B1WC predicts that ZnHg$_{7}$Se$_{4}$Te$_{4}$ (P3m1) (remark: doubtful: it includes the strain energy of another functional's geometry) has an energy of mixing from Zn2SeTe and Hg2SeTe in the P3m1 structure of 9.003 meV/atom.